Relaxed structures from a DFT study of C2 adsorbed on Ru/Si-terminated CsCl-type RuSi(110) precovered with 12.3 Si per nm²

They can include metastable forms and reference structures, such as a clean host or a free molecule. Learned potentials proposed many of the starting structures, and made any amorphous part.

A slab (C2Ru32Si44), relaxed in rev-vdW-DF2 with the first 32 atoms held:
78
Lattice="10.1525 0 0 -3.3842 9.5719 0 0 0 22.5" pbc="T T F"
Ru 0.846 1.196 6
Si 3.384 1.196 6
Ru 5.922 1.196 6
Si 8.46 1.196 6
Si 0 3.59 6
Ru 2.538 3.59 6
Si 5.076 3.59 6
Ru 7.614 3.59 6
Ru -0.846 5.982 6
Si 1.692 5.982 6
Ru 4.23 5.982 6
Si 6.768 5.982 6
Si -1.692 8.375 6
Ru 0.846 8.375 6
Si 3.384 8.375 6
Ru 5.922 8.375 6
Si 0 0 8.072
Ru 2.538 0 8.072
Si 5.076 0 8.072
Ru 7.614 0 8.072
Ru -0.846 2.393 8.072
Si 1.692 2.393 8.072
Ru 4.23 2.393 8.072
Si 6.768 2.393 8.072
Si -1.692 4.786 8.072
Ru 0.846 4.786 8.072
Si 3.384 4.786 8.072
Ru 5.922 4.786 8.072
Ru -2.538 7.179 8.072
Si 0 7.179 8.072
Ru 2.538 7.179 8.072
Si 5.076 7.179 8.072
Ru 5.908 1.194 10.122
Si 0.011 3.604 10.127
Ru 2.533 3.591 10.14
Si 5.072 3.581 10.136
Ru 7.605 3.592 10.067
Ru -0.827 5.985 10.119
Ru 4.222 5.994 10.123
Si 6.794 5.975 10.126
Ru 0.878 1.175 10.15
Si 3.373 1.199 10.188
Si 8.427 1.192 10.155
Si 1.707 5.974 10.177
Si -1.687 8.383 10.198
Ru 0.852 8.377 10.166
Si 3.38 8.379 10.188
Ru 5.928 8.398 10.157
Ru 9.27 2.453 12.074
Ru 5.978 4.769 12.103
Si 5.133 7.117 12.133
Ru 7.565 0.043 12.208
Ru 4.253 2.432 12.198
Si 6.748 2.412 12.186
Si -1.687 4.794 12.233
Ru 0.823 4.775 12.208
Si 3.377 4.788 12.224
Si 0.035 7.146 12.187
Ru 7.621 7.134 12.191
Si 5.06 0.006 12.26
Si -0.029 0.089 12.325
Si 1.676 2.349 12.274
Ru 2.59 7.17 12.261
Ru -0.839 9.544 12.305
C 9.779 0.05 14.32
Si -2.158 8.632 14.291
Si -0.409 1.986 14.439
Si 5.579 5.649 14.379
Si 4.058 7.595 14.377
C 4.916 9.279 14.35
Si 7.407 1.366 14.521
Si 4.987 1.697 14.47
Si 1.396 3.577 14.495
Si 3.913 3.788 14.476
Si 0.196 5.598 14.497
Si -2.191 6.277 14.56
Si 1.655 7.501 14.565
Si 0.185 9.383 14.639

A slab (C2Ru32Si44), relaxed in rev-vdW-DF2 with the first 32 atoms held:
78
Lattice="10.1525 0 0 -3.3842 9.5719 0 0 0 22.5" pbc="T T F"
Ru 0.846 1.196 6
Si 3.384 1.196 6
Ru 5.922 1.196 6
Si 8.46 1.196 6
Si 0 3.59 6
Ru 2.538 3.59 6
Si 5.076 3.59 6
Ru 7.614 3.59 6
Ru -0.846 5.982 6
Si 1.692 5.982 6
Ru 4.23 5.982 6
Si 6.768 5.982 6
Si -1.692 8.375 6
Ru 0.846 8.375 6
Si 3.384 8.375 6
Ru 5.922 8.375 6
Si 0 0 8.072
Ru 2.538 0 8.072
Si 5.076 0 8.072
Ru 7.614 0 8.072
Ru -0.846 2.393 8.072
Si 1.692 2.393 8.072
Ru 4.23 2.393 8.072
Si 6.768 2.393 8.072
Si -1.692 4.786 8.072
Ru 0.846 4.786 8.072
Si 3.384 4.786 8.072
Ru 5.922 4.786 8.072
Ru -2.538 7.179 8.072
Si 0 7.179 8.072
Ru 2.538 7.179 8.072
Si 5.076 7.179 8.072
Ru 5.948 1.191 10.146
Ru 2.528 3.569 10.149
Si 5.063 3.591 10.136
Ru 7.626 3.604 10.146
Ru -0.845 5.996 10.137
Si 1.682 5.978 10.133
Ru 4.247 5.957 10.095
Ru 0.817 8.416 10.141
Si 3.39 8.386 10.116
Ru 5.916 8.382 10.128
Ru 0.852 1.207 10.189
Si 3.393 1.218 10.198
Si 8.476 1.21 10.181
Si 0.005 3.606 10.183
Si 6.776 5.991 10.151
Si -1.683 8.393 10.182
Si 6.751 2.454 12.135
Si 3.347 4.821 12.133
Ru 2.596 7.198 12.082
Ru 4.314 2.453 12.207
Si -1.696 4.8 12.244
Ru 0.871 4.838 12.205
Ru 5.923 4.839 12.227
Si -0.012 7.177 12.196
Si 5.065 7.206 12.156
Ru 7.601 7.171 12.209
Si 1.716 9.533 12.215
Si -3.367 9.568 12.159
Ru 2.562 0 12.316
Ru 9.264 2.431 12.289
Ru 4.265 9.566 12.252
Si 1.697 2.369 12.352
Si 7.864 1.52 14.204
Si 4.469 4.212 14.326
Si 6.03 6.259 14.309
Si 1.904 4.083 14.418
Si 0.628 6.104 14.416
Si 2.206 7.969 14.394
Si 4.008 0.227 14.541
Si 5.455 2.11 14.485
Si 0.199 2.43 14.542
Si 4.62 8.317 14.454
Si -1.772 6.781 14.567
Si -1.696 9.137 14.595
C 9.022 0.21 15.121
C 0.187 0.588 15.105

A slab (C2Ru32Si44), relaxed in rev-vdW-DF2 with the first 32 atoms held:
78
Lattice="10.1525 0 0 -3.3842 9.5719 0 0 0 22.5" pbc="T T F"
Ru 0.846 1.196 6
Si 3.384 1.196 6
Ru 5.922 1.196 6
Si 8.46 1.196 6
Si 0 3.59 6
Ru 2.538 3.59 6
Si 5.076 3.59 6
Ru 7.614 3.59 6
Ru -0.846 5.982 6
Si 1.692 5.982 6
Ru 4.23 5.982 6
Si 6.768 5.982 6
Si -1.692 8.375 6
Ru 0.846 8.375 6
Si 3.384 8.375 6
Ru 5.922 8.375 6
Si 0 0 8.072
Ru 2.538 0 8.072
Si 5.076 0 8.072
Ru 7.614 0 8.072
Ru -0.846 2.393 8.072
Si 1.692 2.393 8.072
Ru 4.23 2.393 8.072
Si 6.768 2.393 8.072
Si -1.692 4.786 8.072
Ru 0.846 4.786 8.072
Si 3.384 4.786 8.072
Ru 5.922 4.786 8.072
Ru -2.538 7.179 8.072
Si 0 7.179 8.072
Ru 2.538 7.179 8.072
Si 5.076 7.179 8.072
Ru 5.933 1.201 10.131
Si 8.441 1.189 10.125
Ru 7.594 3.619 10.098
Ru 4.224 5.989 10.117
Si 6.801 5.999 10.146
Ru 0.849 8.378 10.125
Si 3.368 8.352 10.122
Ru 5.941 8.37 10.123
Ru 0.874 1.181 10.177
Si 3.395 1.217 10.197
Si -0.014 3.591 10.2
Ru 2.517 3.586 10.151
Si 5.087 3.608 10.15
Ru -0.841 5.982 10.158
Si 1.671 5.958 10.162
Si -1.648 8.402 10.204
Ru 9.189 2.347 12.118
Si 3.338 4.804 12.132
Si 5.095 7.185 12.133
Si 1.742 9.569 12.135
Ru 4.335 2.522 12.207
Si 6.778 2.458 12.237
Ru 5.97 4.91 12.176
Si 0.019 7.137 12.227
Ru 2.521 7.147 12.199
Ru 4.209 9.491 12.201
Si 6.709 9.548 12.155
Ru 2.703 0.051 12.278
Si 1.649 2.362 12.347
Si 8.441 4.734 12.251
Ru 0.837 4.75 12.293
Ru -2.483 7.241 12.255
Si -0.287 1.47 14.237
C 1.57 1.977 14.343
Si 3.936 7.881 14.261
Si -2.405 8.893 14.331
C 2.289 0.667 14.42
Si 4.364 4.046 14.384
Si 5.658 6.058 14.378
Si 4.063 0.205 14.51
Si 7.59 0.758 14.497
Si 5.52 2.02 14.499
Si 1.916 3.853 14.461
Si 1.528 7.532 14.459
Si 0.173 5.57 14.626
Si -2.189 6.582 14.669

A slab (C2Ru32Si44), relaxed in rev-vdW-DF2 with the first 32 atoms held:
78
Lattice="10.1525 0 0 -3.3842 9.5719 0 0 0 22.5" pbc="T T F"
Ru 0.846 1.196 6
Si 3.384 1.196 6
Ru 5.922 1.196 6
Si 8.46 1.196 6
Si 0 3.59 6
Ru 2.538 3.59 6
Si 5.076 3.59 6
Ru 7.614 3.59 6
Ru -0.846 5.982 6
Si 1.692 5.982 6
Ru 4.23 5.982 6
Si 6.768 5.982 6
Si -1.692 8.375 6
Ru 0.846 8.375 6
Si 3.384 8.375 6
Ru 5.922 8.375 6
Si 0 0 8.072
Ru 2.538 0 8.072
Si 5.076 0 8.072
Ru 7.614 0 8.072
Ru -0.846 2.393 8.072
Si 1.692 2.393 8.072
Ru 4.23 2.393 8.072
Si 6.768 2.393 8.072
Si -1.692 4.786 8.072
Ru 0.846 4.786 8.072
Si 3.384 4.786 8.072
Ru 5.922 4.786 8.072
Ru -2.538 7.179 8.072
Si 0 7.179 8.072
Ru 2.538 7.179 8.072
Si 5.076 7.179 8.072
Ru 0.851 1.205 10.144
Ru 5.926 1.212 10.14
Si 8.483 1.204 10.124
Ru 7.633 3.583 10.136
Ru 4.227 5.942 10.148
Ru -0.852 5.994 10.146
Si 6.772 5.959 10.149
Si -1.699 8.381 10.142
Ru 0.83 8.393 10.122
Si 3.382 8.373 10.092
Ru 5.924 8.361 10.098
Si 3.393 1.205 10.197
Si -0.006 3.601 10.201
Ru 2.539 3.584 10.237
Si 5.063 3.567 10.226
Si 1.68 5.985 10.175
Si 5.066 7.173 12.087
Si 1.728 9.553 12.134
Ru 9.302 2.343 12.229
Si 1.7 2.392 12.223
Si 6.821 2.398 12.198
Ru 5.982 4.759 12.205
Si 8.437 4.777 12.209
Si -0.046 7.198 12.176
Ru 7.542 7.188 12.216
Ru 2.57 7.275 12.156
Ru -0.861 9.543 12.212
Si -3.365 9.558 12.163
Ru 4.289 9.555 12.157
Ru 0.756 4.876 12.31
Si 3.303 4.943 12.271
Ru 4.347 2.29 12.367
Si 3.432 3.737 14.231
Si 4.138 8.158 14.221
Si 7.853 1.189 14.265
Si 6.113 6.664 14.317
Si 3.964 0.456 14.441
C 5.84 4.854 14.352
Si 1.797 7.922 14.447
Si 1.658 0.084 14.534
Si -0.041 1.828 14.524
Si 0.299 6.101 14.53
Si 5.66 2.052 14.602
Si 1.116 3.892 14.624
Si -1.821 7.29 14.565
C 5.218 3.82 14.931

A slab (C2Ru32Si44), relaxed in rev-vdW-DF2 with the first 32 atoms held:
78
Lattice="10.1525 0 0 -3.3842 9.5719 0 0 0 22.5" pbc="T T F"
Ru 0.846 1.196 6
Si 3.384 1.196 6
Ru 5.922 1.196 6
Si 8.46 1.196 6
Si 0 3.59 6
Ru 2.538 3.59 6
Si 5.076 3.59 6
Ru 7.614 3.59 6
Ru -0.846 5.982 6
Si 1.692 5.982 6
Ru 4.23 5.982 6
Si 6.768 5.982 6
Si -1.692 8.375 6
Ru 0.846 8.375 6
Si 3.384 8.375 6
Ru 5.922 8.375 6
Si 0 0 8.072
Ru 2.538 0 8.072
Si 5.076 0 8.072
Ru 7.614 0 8.072
Ru -0.846 2.393 8.072
Si 1.692 2.393 8.072
Ru 4.23 2.393 8.072
Si 6.768 2.393 8.072
Si -1.692 4.786 8.072
Ru 0.846 4.786 8.072
Si 3.384 4.786 8.072
Ru 5.922 4.786 8.072
Ru -2.538 7.179 8.072
Si 0 7.179 8.072
Ru 2.538 7.179 8.072
Si 5.076 7.179 8.072
Ru 7.627 3.576 10.124
Ru -0.834 5.977 10.132
Ru 4.217 5.974 10.107
Si 6.8 6.01 10.146
Si 3.358 8.344 10.126
Ru 0.839 8.393 10.127
Ru 5.919 8.383 10.097
Ru 0.849 1.196 10.161
Si 3.416 1.233 10.185
Ru 5.934 1.202 10.17
Si 8.439 1.174 10.153
Si -0.033 3.565 10.202
Ru 2.535 3.583 10.188
Si 5.084 3.607 10.196
Si 1.671 5.938 10.165
Si -1.658 8.421 10.156
Ru 6.008 4.912 12.148
Si 5.088 7.147 12.113
Ru 9.183 2.211 12.245
Si 1.69 2.39 12.202
Si 8.426 4.761 12.227
Ru 2.475 7.109 12.164
Si -0.006 7.164 12.161
Ru -2.491 7.295 12.159
Ru 4.192 9.399 12.225
Si 6.754 9.545 12.178
Si 1.708 9.553 12.205
Ru 2.636 0.088 12.264
Ru 4.339 2.489 12.286
Si 6.768 2.539 12.272
Ru 0.707 4.703 12.279
Si 3.418 4.853 12.275
Si 4.024 7.889 14.247
Si 7.699 1.115 14.273
Si 3.443 3.691 14.377
Si 5.734 6.037 14.397
Si -1.9 9.233 14.424
Si -0.118 1.528 14.51
Si 0.046 5.731 14.541
Si 1.658 7.504 14.465
Si 5.365 1.828 14.552
Si 1.087 3.619 14.577
Si -2.182 6.867 14.565
Si 0.476 9.571 14.555
C 4.939 4.61 15.297
C 4.98 3.32 15.541
